Crystal	Space group	Case	Method	Remark	Result
AuRbSeS2(100) surface	No. 15	12.1 Å thick layer	sX-LDA	doubtful: the cells may differ in a second way, such as a distortion that only some of them made, so their differences needn't come from the stated change	ionization potential (IP) 5.5 eV
InPtF6	No. 2	Li_i^0, supercell size: 32 atoms	r²SCAN	-	near-Fermi-level density of states (DOS, window half-width ≈ 0.4 eV) 0.324 states/eV per atom
SnPb4Te5(001) surface	No. 139	16.0 Å thick layer	r²SCAN	-	surface energy σ 0.2 J/m2
Rh2Zr(100) surface	No. 62	11.1 Å thick layer	GGA-PBEsol	-	work function φ 4.0 eV
PdPt3	No. 194	-	r²SCAN	-	volume per atom 15 A^3/atom
TaHfN	No. 129	-	GGA-PBEsol	-	near-Fermi-level density of states (DOS, window half-width ≈ 0.4 eV) 0.441 states/eV per atom
Ni2MgSi2	No. 139	In_Si, sublattice concentration 1/10	LDA	-	near-Fermi-level density of states (DOS, window half-width ≈ 0.4 eV) 0.484 states/eV per atom
Ti3Si5C8	No. 6	V_C^0 (site 6 of 8), supercell size: 32 atoms	GGA-PBEsol	doubtful: the moment doesn't fit the electron count, so bands are partly filled on this k-mesh	total spin moment per cell 1.002 μ_B; maximum atom-resolved spin moment 0.144 μ_B